Computed values

Task: estimate the DFT-PBEsol result for a (22-43)-oriented C40 NbSi2 surface.
Answer: vacuum work function 4.44 eV
In the lab, NbSi2 (P6222) shows a work function of 4.18 eV (298 K).

Q: What does hybrid DFT (HSE06) give for monoclinic Li2Ag3ReO6 (space group C2/m)?
A: The volume is 12.4 Å³ per atom.

Q: What does r2SCAN+U give for ErBiV2W2O12 (space group P21) (remark: 4f moments left out)?
A: The largest atom-resolved magnetic moment is 1.48 Bohr magnetons, the saturation magnetization is 0.22 T and the energy gain of the FM state over the most stable alternative spin configuration is 1 meV per magnetic atom.

Q: What does DFT (r2SCAN) give for Li4Al2Ti5Nb4O25 (space group P1) (no spin)?
A: The volume is 11.6 Å³ per atom.

Task: estimate the DD-r2SCANH with spin-orbit coupling result for rhombohedral MgPdF6 (space group R-3).
Answer: calculated Eg 6.63 eV

Task: estimate the rev-vdW-DF2 result for monoclinic HfGeTe4 (space group P21/m) (no spin).
Answer: crystal density 6.42 g/cm^3
Experimentally, HfGeTe4 (orthorhombic, Cmc21) has a density of 7.35 g/cm³ (113 K, X-ray density).

Task: estimate the r2SCAN+rVV10 result for trigonal Na2TlBi3 (space group P-3m1).
Answer: crystal density 7.31 g/cm^3, ΔE vs. competing phases 109 meV per atom, cohesive energy 2.20 eV atom⁻¹ and DOS at the Fermi level 0.166 per eV per atom

Q: What does r2SCAN+U give for orthorhombic Cu3PdO4 (space group Cmmm) (remark: the magnetic order is undecided)?
A: The largest atom-resolved magnetic moment is 0.67 Bohr magnetons, the saturation magnetization is 0.00 T and the energy gain of the FM state over the most stable alternative spin configuration is -23 meV per magnetic atom.

Task: estimate the r2SCAN, from the Fermi surface result for tetragonal Ta5Si3.
Answer: mean free-carrier plasma frequency ωpl 3.95 eV

Task: estimate the Boltzmann equation in PET-MAD, on a structure that the potential relaxed and DFT didn't result for LiZn2GaO4 (space group I-42m) (temperature: 300).
Answer: average lattice thermal conductivity at 300 K from the Boltzmann transport equation with a machine-learned potential 23.84 W m⁻¹ K⁻¹, lattice thermal conductivity along the most conductive direction at 300 K from the Boltzmann transport equation with a machine-learned potential 25.73 W m⁻¹ K⁻¹, lattice contribution to the thermal conductivity at 300 K, minimized over direction (Boltzmann equation, ML interatomic potential) 22.90 W m⁻¹ K⁻¹, ratio of largest to smallest principal lattice thermal conductivity at 300 K from the phonon Boltzmann equation with a machine-learnt potential 1.12, mean phonon thermal conductivity κph at 300 K for isotopically pure material (Boltzmann transport, machine-learned force field) 25.43 W m⁻¹ K⁻¹ and average fractional linewidth Γ/ω at T = 300 K from the phonon BTE with an ML potential 1.09 %

Task: estimate the DFT-PBEsol result for tetragonal Sc2Ti2WIn (space group P4/mmm).
Answer: net magnetization 0.00 μB/atom

Task: estimate the hybrid DFT (HSE06) result for cubic K2SiC (space group Fd-3m).
Answer: calculated direct band gap 2.43 eV, crystal density 1.48 g/cm^3 and ΔE vs. competing phases 335 meV per atom

Task: estimate the r2SCAN+rVV10 result for trigonal Al5Nb3O12 (space group P-3c1).
Answer: calculated Kane energy EP of the lowest direct interband transition 0.52 eV

Q: What does DFT (r2SCAN) give for SrFeO4 (space group I41/a)?
A: The bulk elastic modulus is 77 GPa.

Task: estimate the TASK result for monoclinic NaCa2Y2AsS4 (space group C2/m).
Answer: TASK-calculated energy separation between the lowest direct gap and the fundamental gap 0.22 eV

Q: What does r2SCAN+rVV10 give for monoclinic Cd2ZnAsI3 (space group Pm)?
A: The shear modulus is 8 GPa and the Young's modulus (Y) is 22 GPa.

Q: What does hybrid DFT (HSE06) give for cubic SrPtPH (space group P213)?
A: The calculated Eg is 0.00 eV.

Task: estimate the r2SCAN, for the best-conducting or the mean polarisation result for tetragonal SrAl5Si (space group P4/mmm).
Answer: lowest plasmon energy ħω_p (highest-conductivity or averaged polarization) 13.27 eV

Task: estimate the hybrid DFT (HSE06) result for monoclinic Hf2Ta2O9 (space group C2/c).
Answer: calculated Eg 4.92 eV

Q: What does HSE06+D3 give for trigonal WMo3Se2S6 (space group P3m1)?
A: The net magnetization is 0.00 μB/atom.

Task: estimate the DFT (r2SCAN) result for tetragonal Ta6Nb4O7 (space group I4/mmm).
Answer: enthalpy of formation -1.79 eV atom⁻¹

Q: What does DFT-PBEsol give for HfNb3C4 (space group P-3m1)?
A: The calculated Eg is 0.00 eV.

Q: What does DFT (r2SCAN) give for tetragonal MgPt2O4 (space group P42/mmc)?
A: The net magnetization is 0.11 μB/atom.

Q: What does r2SCAN+rVV10 give for orthorhombic BaAg (space group Cmcm)?
A: The crystal density is 5.75 g/cm^3, the ΔE vs. competing phases is 6 meV per atom, the cohesive energy is 2.92 eV atom⁻¹ and the DOS at the Fermi level is 0.75 per eV per atom.
As measured, BaAg (FeB type, Pnma) has a density of 5.68 g/cm³ (X-ray diffraction).